DFT results

[WC] La5YIn6 (space group Immm), (010) surface, 7.7 Å film (remark: doubtful: it includes the strain energy of another functional's geometry): γ_surf = 1.16 J/m^2
[r²SCAN] RbLi2BiCl6 (space group R-3): elastic constant C13 = 7.74 GPa, elastic constant C33 = 22.50 GPa, elastic constant C44 = 5.30 GPa, Hill-averaged Poisson ratio = 0.286, isotropic aggregate VP = 2.981 km s⁻¹, vt (polycrystal) = 1.633 km s⁻¹
[r²SCAN] Hf6Fe5Rh (space group C2/m), hafnium-site zirconium (Zr_Hf) (next to 6 Fe, 6 Hf and 2 Rh), on 1 of 12 sublattice sites (remark: doubtful: it includes the strain energy of another functional's geometry): ΔE_sub = 0.28 eV
[SOGGA] Ag4Al3 (space group R3): D(E) averaged from about 0.4 eV below to about 0.4 eV above EF = 0.298 states/eV per atom
[vdW-DF-C09] Sr2In4O7N (space group P1), distant dopant pair: net μ_spin per cell = 2 Bohr magnetons, highest spin moment of any atom = 0.656 Bohr magnetons
[optB86b-vdW] ZrSnS4 (space group P21/m), atomically thin sheet, 2-layer: conduction band minimum below the vacuum level = 5.49 eV
[GGA-PBEsol] Hf5NbRh4 (space group P4/mmm): D(E) averaged from about 0.2 eV below to about 0.2 eV above EF = 0.750 states/eV per atom
[GGA-PBEsol] TiV3 (space group Cmcm), (001) surface, 4.2 Å film: WF = 3.83 eV